tetragonal Fe₅Ir (space group No. 123), (110) surface plane, slab thickness = 7.9 Å
functional: PBEsol
work function φ: 5.03 eV